When brownmillerite Sr2In2O5 (space group Ima2) is calculated with HSE, the theoretical bandgap is 2.3 eV.